{"formula": "Ta2Nb4CN2", "sg": "C2", "xc": "DFT-PBE", "E_form [eV atom⁻¹]": -0.8}
{"formula": "SrCa2F6", "sg": "I4/mmm", "xc": "DFT (LDA)", "remark": "doubtful: it includes the strain energy of another functional's geometry", "E_form [eV atom⁻¹]": -4.2}
{"formula": "NaLaHfZrO6", "sg": "I-4", "xc": "DFT-PBE", "E_form [eV atom⁻¹]": -3.2}
{"formula": "GeSi2N4", "sg": "P21/m", "xc": "DFT-PBE", "remark": "doubtful: it includes the strain energy of another functional's geometry", "E_form [eV atom⁻¹]": -0.7}
{"formula": "CrTaO4", "sg": "Cmmm", "xc": "DFT-PBE", "E_form [eV atom⁻¹]": -2.4}
{"formula": "PtAgIrAu3", "sg": "P4mm", "xc": "PET-MAD-S 1.6 (machine-learned potential)", "E_form [eV atom⁻¹]": 0.1}
{"formula": "C3Si5", "sg": "R3m", "xc": "DFT-PBE", "E_form [eV atom⁻¹]": 0.2}
{"formula": "magnesium oxide (MgO)", "sg": "F-43m", "xc": "MS2", "remark": "doubtful: it includes the strain energy of another functional's geometry", "E_form [eV atom⁻¹]": -2.8, "measured": "MgO (Fm-3m): formation enthalpy = -601.6 kJ/mol"}
{"formula": "NaBiSeS", "sg": "I41md", "xc": "DFT (LDA)", "E_form [eV atom⁻¹]": -0.8}
{"formula": "CrPd3Co2O6", "sg": "C2/m", "xc": "DFT-PBEsol", "E_form [eV atom⁻¹]": -1.1}
{"formula": "Li2HOI", "sg": "Pnma", "xc": "MACE-MPA-0 (machine-learned potential)", "E_form [eV atom⁻¹]": -1.6}
{"formula": "magnesium orthostannate (Mg2SnO4)", "sg": "Pbam", "xc": "DFT-PBEsol", "E_form [eV atom⁻¹]": -2.4}
{"formula": "pyrite-type palladium diselenide", "xc": "DFT-PBE", "remark": "doubtful: it includes the strain energy of another functional's geometry", "E_form [eV atom⁻¹]": -0.2}
{"formula": "CsLuS2", "sg": "R-3m", "xc": "PET-OMAD-S (machine-learned potential)", "E_form [eV atom⁻¹]": -1.7}
{"formula": "LaSnPb2", "sg": "P4/mmm", "xc": "DFT-r2SCAN", "E_form [eV atom⁻¹]": -0.6}
{"formula": "SnSi6C7", "sg": "R3m", "xc": "DFT-PBEsol", "E_form [eV atom⁻¹]": 0.0}
{"formula": "pyrite-type TiO2", "sg": "Pa-3", "xc": "MACE-MPA-0 (machine-learned potential)", "E_form [eV atom⁻¹]": -3.0, "measured": "TiO2 (orthorhombic): formation enthalpy = -912 kJ/mol (293 K)"}
{"formula": "Hg2Zn4Se5Te", "sg": "P3m1", "xc": "r2SCAN+D3(BJ)", "remark": "doubtful: it includes the strain energy of another functional's geometry", "E_form [eV atom⁻¹]": -0.6}
{"formula": "ordered Al0.25In0.75As", "sg": "P-43m", "xc": "PW91", "E_form [eV atom⁻¹]": -0.3}
{"formula": "ordered Mg0.5Zn1.5SnS1.5Se1.5", "sg": "P31m", "xc": "PBE+D3(BJ)", "E_form [eV atom⁻¹]": -0.6}
{"formula": "ordered PtSe1.25S0.75", "case": "sheet", "xc": "rSCAN", "remark": "doubtful: it includes the strain energy of another functional's geometry", "E_form [eV atom⁻¹]": -0.4}
{"formula": "ordered AlTe0.5Se0.5", "sg": "R3m", "xc": "DFT (LDA)", "remark": "doubtful: it includes the strain energy of another functional's geometry", "E_form [eV atom⁻¹]": -0.5}
{"formula": "luzonite AlGa3As4", "sg": "P-43m", "xc": "PET-OMAD-S (machine-learned potential)", "E_form [eV atom⁻¹]": -0.3}
{"formula": "W3Re", "sg": "Immm", "xc": "DFT-PBEsol", "E_form [eV atom⁻¹]": 0.0}
{"formula": "zirconium nitride (ZrN)", "sg": "P63/mmc", "xc": "DFT-PBE", "E_form [eV atom⁻¹]": -1.8, "measured": "ZrN (Fm-3m): formation enthalpy = -87 kcal/mol (298 K)"}
{"formula": "TiMoC2", "sg": "R-3m", "xc": "DFT-PBE", "E_form [eV atom⁻¹]": -0.5}
{"formula": "CuAlSSe", "sg": "Cc", "xc": "DFT-PBE", "E_form [eV atom⁻¹]": -0.7}
{"formula": "SrZnAlSi2", "sg": "P3m1", "xc": "PBE+D4", "E_form [eV atom⁻¹]": -0.2}
{"formula": "ordered Al0.5Ga0.5P0.25As0.5Sb0.25", "sg": "Cm", "xc": "DFT-PBEsol", "E_form [eV atom⁻¹]": -0.3}
{"formula": "IrNi2Cu", "sg": "Pmmm", "xc": "MACE-MPA-0 (machine-learned potential)", "E_form [eV atom⁻¹]": 0.1}
{"formula": "VHfS4", "sg": "P2/m", "case": "sheet, 1 layer", "xc": "MACE-MPA-0 (machine-learned potential)", "remark": "doubtful: it includes the strain energy of another functional's geometry", "E_form [eV atom⁻¹]": -1.2}
{"formula": "TiSnSe4", "sg": "Pmn21", "xc": "DFT-r2SCAN", "remark": "doubtful: it includes the strain energy of another functional's geometry", "E_form [eV atom⁻¹]": -0.8}